Q: What does DFT (PBEsol) give for NaYSSe (space group R3m)?
A: The calculated minimum direct energy gap is 2.691 eV.

Task: estimate the DFT (PBEsol) result for Li2MgZnSb2 (space group P-4m2).
Answer: calculated minimum direct energy gap 0.835 eV

Task: estimate the evGW0@r2SCAN result for KInCl3 (space group R3, No. 146).
Answer: calculated minimum direct energy gap 4.938 eV

Q: What does GLLB-SC give for rock-salt ZnO (space group Fm-3m) (+5.4% shear strain between [110] and [001])?
A: The calculated minimum direct energy gap is 3.192 eV.
Measurements on unstrained ZnO (adamantine, P63mc) find a band gap of 3.3 eV (300 K).